amorphous mixed oxide of indium, gallium and zinc in the atomic proportions 4:1:1, O atom (neighbours In at 2.04 Å (which has 5 O), In at 2.10 Å (5 O), In at 2.11 Å (5 O), In at 2.44 Å (7 O)), 1 eV broadening applied, energies calibrated with the experimental ZnO peak, for defect-free quenched realization 7 after reorganising to a lower-energy structure by r²SCAN with a full core hole (remark: not checked against measurements; a learned potential made the glass) => cross section at the 1st of 3 maxima in the O K-edge NEXAFS spectrum 1.11 Mb, X-ray absorption cross-section σ at the 2nd of 3 O K-edge peaks 0.81 Mb, O K-edge XANES intensity at the top of peak 3 of 3 (as a cross section) 0.34 Mb
4H-SiC, F_{i}–Si_{C} pair, 4H polytype, charge 0, spin 1/2, on the hexagonal site of C, about Cs symmetry, nucleus: F with 4 Si at 1.90 to 2.07 Å, part of the defect, 1.9 Å from the atom with the most spin by HSE06 hybrid DFT (remark: this charge is never the stable one; in a test radical the isotropic part was over 25% off the all-electron value) => ¹⁹F isotropic hyperfine interaction A_iso 350 MHz, anisotropic hf coupling A_aniso of ¹⁹F (A∥ = A_iso + 2A_aniso) 142 MHz
(001)-oriented SnF4 surface, ligand transfer F* + BCl3 → Cl* + BFCl2, which hands Cl to a top Sn atom (originally bonded to 6 F; already with 2 Cl in place of as many F), in-plane supercell area: 1.65 nm2 by RPBE//r²SCAN+rVV10 (remark: not checked against measurements; includes a rearrangement after desorption; the product has a lower form) => energy change on desorption of the gaseous product -1.37 eV
CH3OH on CO/Ir(111) at a precoverage of 3.9 CO/nm², periodic surface cell of 1.03 square nanometres by r²SCAN+rVV10//rev-vdW-DF2 (remark: the same calculation in rev-vdW-DF2 missed its lab check on clean surfaces) => adsorption energy E_ads (negative = bound) -0.81 eV, coverage-induced change in adsorption energy from the clean surface (positive if weaker) 0.09 eV
AlN, vanadium substitutional on Al, energetically preferred configuration in each charge state by DD-r²SCAN (remark: not checked against measurements) => relaxation volume (charge state +1, electron reservoir at the VBM) 1.5 Å³, relaxation volume at charge +1, Fermi level at the bottom of the conduction band 8.5 Å³, strain derivative of the defect formation energy, dE_f/dε, for biaxial tension in the (001) plane, q = +1, EF at the VBM 43 meV/%, ∂E_form/∂ε for [100] uniaxial loading with free lateral relaxation, tensile strain positive, charge +1, Fermi energy at the VBM 15 meV/%
wurtzite ZnO:In with 12.5% cation-site substitution and 6.25% of cation sites vacant for charge compensation, fully relaxed, one Zn39In6O48 SQS, uniform switching through the layered hexagonal (P6_3/mmc) structure by DFT (PBEsol) (remark: the same calculation in r2SCAN+rVV10 missed its lab check; real films switch at far lower fields) => ideal coercive field from the steepest point of the switching energy profile, forward 11.9 MV/cm, homogeneous-switching coercive field from the path's steepest slope, backward 8.1 MV/cm
Ni monomer at an A step (square microfacet) on Al(111) by RPBE (remark: the same calculation in r2SCAN+rVV10 missed its lab check on barriers; the adatom is metastable, as it's lower once it enters or rearranges the surface; it may sink or react before it hops) => energy barrier for adatom hops across the upper terrace 0.090 eV, step-edge diffusion barrier (hopping along the step's foot) 0.716 eV, step-descent barrier by hopping, from the upper step edge 0.108 eV, Ehrlich-Schwoebel (ES) barrier, hopping mechanism, as descent saddle minus terrace saddle 0.018 eV, step-edge exchange barrier for downward transport, referenced to the adatom at the upper edge 0.108 eV, Schwoebel barrier for exchange at the step edge (descent saddle less terrace saddle) 0.018 eV
gas-phase conversion of TaHI4 to TaH2I3 via protonolysis by H2 with release of HI by CCSD(T)//ωB97X-D3(BJ) (remark: the same calculation in ωB97M-V missed its lab check on transition metals' reaction enthalpies) => enthalpy of reaction at 298 K 126.4 kJ/mol
initially bare monoclinic ZrO2(-111), after adsorbing 5.3 HBr per nm², removal of one surface atom as ZrBr4(g), 1.33 nm² cell by HSE06//r²SCAN+rVV10 (remark: not checked against measurements; a rebuilt layer, which a real surface needn't reach; an upper bound) => removal energy of the most easily removed site found, with surface species providing any ligands 4.53 eV
alpha-quartz SiO2 (P3221), Hg on Si's site, charge -1, spin 1/2, about C2 symmetry, nucleus: Si with 4 O at 1.58 to 1.64 Å, 3.38 Å from the atom with the most spin, mean of 2 alike by HSE06 hybrid DFT (remark: the isotropic part lacks core polarization) => eigenvalue of A(²⁹Si) closest to zero 4.69 MHz, intermediate-magnitude principal value of the ²⁹Si hyperfine tensor 8.48 MHz, silicon-29 hyperfine interaction along the principal axis of strongest coupling 8.71 MHz
one scandium atom on free-standing monolayer 1H-TaS2 with oxygen in place of one sulfur of the upper face by r²SCAN+rVV10 on rev-vdW-DF2 geometries (remark: this method missed its lab check; noisy, as this method makes the sheet falsely magnetic) => binding strength at the deepest site, measured from the isolated atom (positive if bound) 6.89 eV, transition-state energy for penetration relative to the free atom -2.73 eV, most favorable site energy, adatom on the perfect sheet as reference -0.63 eV, energy difference between the penetration transition state and an adatom on the pristine sheet, positive if the transition state is higher 3.53 eV
single In atom adsorbed on Hf(0001) by transition-state theory on RPBE with PBEsol's prefactor (remark: the same calculation in r2SCAN+rVV10 missed its lab check on barriers; the slab's magnetism may be an artefact; only a scale, as the barrier is under 3 kT) => site-to-site jump frequency per path along the easiest direction at 250 °C 1.7e+11 s⁻¹, site-to-site jump frequency per path along the easiest direction at 400 °C 3e+11 s⁻¹